Ca-Nb-Pd compound CaNbPd6 (Fm-3m), spin-orbit: if heavy
functional: phonons alone in r²SCAN, at 300 K
r2SCAN electron-phonon resistivity at 300 K, SOC-corrected where applicable: 6.61 uOhm cm
r2SCAN electron mean free path at 300 K, including any spin-orbit correction: 41.0 nm